First-principles data

When the etch step (*O)2SiF2 + H2O(g) → (*O)SiF2(OH) + *OH (H2O breaking the Si-O back bond; once the site has reacted with 1 HF) on α-cristobalite SiO2(101) at 4.9 NH2/nm² (A_cell = 1.63 nm²) is calculated with transition-state theory on HSE06-D3(BJ)//r²SCAN+rVV10 with a CCSD(T) cluster correction (remark: r2SCAN+rVV10 missed its lab check on barriers; the surface is metastable, as it has a lower form), the common logarithm of the rate in s⁻¹ per empty site for crossing the barrier from the gas at 1 Torr and 25 °C is -16.7, the common logarithm of the rate in s⁻¹ per empty site for crossing the barrier from the gas at 1 Torr and 250 °C is -8.9, the common logarithm of the rate in s⁻¹ per empty site for crossing the barrier from the gas at 1 Torr and 600 °C is -4.7, the log10 of the elementary-step rate constant in s⁻¹ from the adsorbed state at T = 25 °C is -13.2, the log10 of the elementary-step rate constant in s⁻¹ from the adsorbed state at T = 250 °C is -2.9 and the log10 of the elementary-step rate constant in s⁻¹ from the adsorbed state at T = 600 °C is 2.6.